According to r2SCAN meta-GGA, Mg2Si2Sb3P (10-1) (space group #5) (remark: may be polar) has a surface energy σ of 0.7 J/m².